With vdW-DF3-opt1, we obtain for Ta3 V1 W2 (P4/mmm) a near-Fermi-level density of states (DOS, window half-width ≈ 0.2 eV) of 1.015 states/eV per atom. With BEEF-vdW, we obtain for Cu3 Sn1 (P63/mmc) (remark: without LO-TO splitting) a highest-frequency Γ mode without LO–TO splitting of 205 1/cm. With HSE, we obtain for KIF6 (potassium hexafluoroiodate) (R-3) a theoretical min. direct gap of 5.209 eV. Calculations on B3N2P (I-4m2) (+3% uniaxial strain along [100]) with GFN1-xTB (tight binding) yield an E(ε) − E(0) of 11.78 meV per atom and a tension-positive uniaxial stress of 15.69 GPa. Calculations on As1 B4 P1 Sb2 (R3m) with GGA-PBEsol (remark: doubtful) yield an average electronic part of the relative permittivity of 10.68, a lattice thermal conductivity (κ_xx + κ_yy + κ_zz)/3 at 300 K of 132.1 W m-1 K-1, a lattice contribution to the thermal conductivity normal to the c axis at 300 K of 162.1 W m-1 K-1, a c-axis lattice thermal conductivity at 300 K of 72.03 W m-1 K-1, an average κ_L at 300 K (isotopically pure) of 156.8 W m-1 K-1 and a directionally averaged long-wavelength refractive index of 3.267. Calculations on Li3 S3 Sc2 Te3 Y1 (P31m) with GGA-PBEsol yield a longitudinal wave speed c_L in a polycrystal of 4.014 km/s, a polycrystalline shear wave velocity of 1.918 km/s and a θ_D from elastic constants of 222.5 K. With optPBE-vdW, we obtain for vulcanite copper monotelluride an average Fermi velocity of 6.877 10⁵ m/s. Calculations on MgZn2Hg2Te5 (Imm2) with r²SCAN50 yield a theoretical min. direct gap of 3.571 eV.